Simulation summary

CuAu-ordered AsGa₂P, silicon dopant on a phosphorus site (Si_{P}), 1 in 8 / DFT (PBEsol) / lattice constant a: 3.930 angstrom / unit-cell parameter c: 5.557 angstrom / ⟨dNN⟩ (dopant site, 4-fold coordination): 2.379 angstrom / ΔV_atom/V_atom: 0.549 %
Hf₃SSe₅ in Cm, No. 8, neutral hafnium-site vacancy (V_{Hf}) (next to 1 S and 5 Se), 27-atom cell, from the pure elements / PBE+D3(BJ) / formation enthalpy: 7.13 eV
Al₂Ga₃InN₆ in P3m1, No. 156, selenium dopant on a nitrogen site (Se_{N}) (site 5 of 6), 1 in 18 / MACE-MPA-0 (machine-learned potential) / ΔE_sub: 2.28 eV
(112̄0) CNTi₂ surface in R3̄m, No. 166, 9.0 Å film / r2SCAN meta-GGA / specific surface energy: 3.45 J/m²
LiSbO3 in R-3 / r2SCAN+D3(BJ) / enthalpy of formation: -1.87 eV atom⁻¹
MgO₂Zn in Cmmm, No. 65, neutral zinc-site vacancy (V_{Zn}), 32-atom cell / r2SCAN meta-GGA / total magnetic moment per cell: 2 μB / highest spin magnetic moment among all atomic sites: 0.358 μB
osbornite (titanium nitride), tin dopant on a titanium site (Sn_{Ti}), 1 in 16 / DFT-LDA (remark: doubtful: it includes the strain energy of another functional's geometry) / ΔE_sub: 7.21 eV
(112̄0) Hf₂N₃Zr₂ surface in R3m, No. 160, 4.8 Å film / DFT (PBE) / D(E) averaged from about 0.2 eV below to about 0.2 eV above EF: 0.776 states/eV per atom
(112̄0) Ge₄NiRu surface in R3̄m, No. 166, 8.1 Å film / DFT (PBE) / D(E) averaged from about 0.2 eV below to about 0.2 eV above EF: 0.538 states/eV per atom
GaIn₃Te₈Zn₂ in C2, No. 5 / DFT (PBEsol) / enthalpy of formation: -0.32 eV atom⁻¹
GeSi2C2Sn in P3m1, (11-20) surface, 7.0 Å film / DFT (PBE) / ionization energy: 4.38 eV
AsGa₄P₂Sb in P3m1, No. 156 / DFT (PBE) / enthalpy of formation: -0.27 eV atom⁻¹
(010) C₃Cd₂MgN₆ surface in C2/m, No. 12, 5.2 Å film / HSE06@PBE / conduction band minimum below the vacuum level: 2.41 eV
Ag₂InSn, (010) thin film, about 10 Å thick (on the ordered crystal's own axes), with Al for the outermost In / r2SCAN meta-GGA / workfunction: 4.36 eV
Cs in P63/mmc, (0001) surface, 8.8 Å film / DFT-LDA / specific surface energy: 0.08 J/m²
titanium nitride iodide (TiNI), sulfur dopant on a nitrogen site (S_{N}) in a sheet, 1 in 8 / DFT-LDA (remark: doubtful) / workfunction: 5.06 eV